Computed values

DD-PBE0 on HSE06 geometries gives O at the N position complexed with Ge at the Si position in beta-Si3N4 (P6_3/m) (charge 0, spin 1/2, on the N site with 3 Si at a mean 1.73 Å, about Cs symmetry, nucleus: N with 3 Si at 1.75 to 1.76 Å, 2.55 Å from the atom with the most spin) (remark: this charge is never the stable one) an isotropic part of the nitrogen-14 hyperfine tensor of 6.80 MHz, a nitrogen-14 anisotropic hyperfine parameter (A∥ − a)/2 of 3.48 MHz, a ¹⁴N NQCC of -1.94 MHz and a Voronoi spin population of the atom of 0.068 electrons. r²SCAN on HSE06 geometries gives a vacancy of O next to a vacancy of O in Si2N2O (Cmc21) (charge -1, spin 1/2, about Cs symmetry, nucleus: N with 3 Si at 1.72 to 1.80 Å, 4.36 Å from the atom with the most spin, mean of 2 alike) (remark: in a test radical the isotropic part was over 25% off the all-electron value) an isotropic part of the nitrogen-14 hyperfine tensor of 18.5 MHz and a nitrogen-14 anisotropic hyperfine parameter (A∥ − a)/2 of 0.93 MHz. r²SCAN on HSE06 geometries predicts that a vacancy on the Al sublattice complexed with B at the Al position in w-AlN (charge -2, spin 1/2, about C1 symmetry, nucleus: N with 4 Al at 1.88 to 1.90 Å, 2.91 Å from the atom with the most spin) (remark: in a test radical the isotropic part was over 25% off the all-electron value) has an isotropic part of the nitrogen-14 hyperfine tensor of 3.11 MHz and a nitrogen-14 anisotropic hyperfine parameter (A∥ − a)/2 of 1.51 MHz. r²SCAN on HSE06 geometries predicts that a Ga-on-N antisite in wurtzite GaN (P6_3mc) (charge -1, spin 1/2, about Cs symmetry, nucleus: N with 4 Ga at 1.91 to 1.98 Å, 3.27 Å from the atom with the most spin) (remark: in a test radical the isotropic part was over 25% off the all-electron value) has an isotropic part of the nitrogen-14 hyperfine tensor of 10.5 MHz and a nitrogen-14 anisotropic hyperfine parameter (A∥ − a)/2 of 1.67 MHz. r²SCAN on HSE06 geometries predicts that N at the O position complexed with C at the O position in monoclinic HfO2 (charge 0, spin 1/2, on the O site with 4 Hf at a mean 2.20 Å and the O site with 3 Hf at a mean 2.08 Å, about C1 symmetry, nucleus: N with 1 C at 1.46 Å and 4 Hf at 2.09 to 2.55 Å, part of the defect, 1.46 Å from the atom with the most spin) (remark: this charge is never the stable one; in a test radical the isotropic part was over 25% off the all-electron value) has an isotropic part of the nitrogen-14 hyperfine tensor of 8.73 MHz and a nitrogen-14 anisotropic hyperfine parameter (A∥ − a)/2 of 7.28 MHz. HSE06 predicts that a vacancy of N in BN (F-43m) (charge 0, spin 1/2, about D2d symmetry, nucleus: N with 4 B at 1.56 Å, 2.9 Å from the atom with the most spin, mean of 2 alike) has an isotropic part of the nitrogen-14 hyperfine tensor of 0.36 MHz, a nitrogen-14 anisotropic hyperfine parameter (A∥ − a)/2 of 0.15 MHz, a ¹⁴N NQCC of -0.10 MHz, a quadrupolar asymmetry parameter η_Q of 0.29 and a Voronoi spin population of the atom of 0.000 electrons.